Computed values

a (11-23) grain boundary in Ru by LDA (CP2K, on a learned potential's structure) → resistance-area product 0.6204 fΩ m²